* Ti3Al7 [C2/m], (001) surface: r2SCAN work function 4.53 eV